DFT results

gaseous TaBr2
functional: PBE0-D3(BJ)
remark: a ground state's spin is unsure
d_Ta-Br (central atom-ligand bond): 2.422 Å
partial charge on the central Ta from IAO population analysis: 0.65 e
atoms-in-molecules (AIM) charge of the central Ta atom: 1.19 e

gaseous TaBr⁺, quartet, cation of: tantalum monobromide
functional: ωB97X-D3(BJ)
distance between Ta and Br: 2.316 Å

reactant complex (RC) of the protolysis TaBr5(g) + CH3OH(g) → Ta(CH3O)Br4(g) + HBr(g), 2S+1 = 1
functional: ωB97X-D3(BJ)
interatomic distance R(Ta-Br) for the bond cleaved during the reaction: 2.50 Å
Mayer bond order (MBO) of the Ta–Br bond cleaved during the reaction: 1.03
interatomic distance R(H-O) for the bond cleaved during the reaction: 0.97 Å
Mayer bond order (MBO) of the H–O bond cleaved during the reaction: 0.92
tantalum–oxygen distance for the bond that the reaction forms: 2.27 Å
bond order (Mayer) of the Ta–O bond formed on going from reactants to products: 0.38

gaseous TaBr2⁺, triplet, cation of: tantalum dibromide
functional: ωB97X-D3(BJ)
tantalum–bromine distance (centre to ligand): 2.336 Å
∠Br–Ta–Br: 121 °

gas-phase TS for protolytic formation of Ta(HCOO)Br4 from TaBr5 and HCOOH with release of HBr, via the spin-singlet route
functional: ωB97X-D3(BJ)
r_Ta–Br (breaking bond): 2.90 Å
Mayer bond order of the breaking Ta–Br bond: 0.38
r_H–O (breaking bond): 3.88 Å
Mayer bond order of the breaking H–O bond: 0.00
d(Ta–O) of the forming bond: 1.90 Å
MBO of the forming Ta–O bond: 1.06

gas-phase formation of TaBr4I and HBr from TaBr5 and HI by protonolysis
functional: ωB97X-D3(BJ)
internuclear separation of the reacting Ta–Br bond in the first reactant: 2.46 Å
Mayer bond index for the Ta-Br bond that reacts in the first reactant: 1.15
Hirshfeld stockholder charge of the first reactant's tantalum atom: 0.48 e
length of the hydrogen–iodine bond that reacts in the second reactant: 1.61 Å
H–I Mayer bond order in the second reactant (reacting bond): 0.99